{"compound": "Cd₄HgS₄Se", "space_group": "R3m", "method": "PET-OMAD-S (machine-learned potential)", "Hill-averaged shear modulus G_H [GPa]": 15.58, "polycrystalline Young's modulus (Hill) [GPa]": 42.89, "elastic stiffness c11 [GPa]": 84.60, "elastic stiffness c12 [GPa]": 47.48, "elastic stiffness c13 [GPa]": 41.91, "elastic stiffness c33 [GPa]": 90.07}
{"compound": "BaLa₂ZnO₅", "space_group": "I4/mcm", "system": "substitutional Ga on the Zn site, 1 of 4 replaced", "method": "DFT-r2SCAN", "lattice parameter a [angstrom]": 6.919, "unit-cell edge length c [angstrom]": 11.54, "⟨d⟩ from the doped site to its 4 NNs [angstrom]": 1.855, "relative change in volume per atom [%]": 0.026}
{"compound": "PdNiGe", "space_group": "P4/nmm", "system": "substitutional Ag on the Ge site, 1 of 8 replaced", "method": "DFT-HSE06", "density of states within about 0.4 eV of the Fermi energy [states/eV per atom]": 0.217}
{"compound": "Nb₅CrW₄", "space_group": "Cm", "method": "DFT-PBEsol", "V/N [A^3/atom]": 16}
{"compound": "Pd₁₂AuIn₃", "space_group": "P4/mmm", "system": "substitutional Pb on the In site (site 2 of 2), 1 of 6 replaced", "method": "DFT-r2SCAN", "substitution energy E_sub [eV]": 0.8}
{"compound": "K2P2O5F2", "space_group": "C2/c", "method": "AM05", "calculated width of the largest electronic gap close to E_F [eV]": 5.313, "calculated energy separation between the highest filled and lowest empty states [eV]": 5.313}
{"compound": "AsS₂", "space_group": "P2₁", "system": "substitutional Ga on the S site (site 3 of 8), 1 of 16 replaced", "method": "rVV10", "substitution energy E_sub [eV]": 0.7}
{"compound": "AgAl", "space_group": "I4mm", "method": "DFT (LDA)", "density of states within about 0.4 eV of the Fermi energy [states/eV per atom]": 0.359}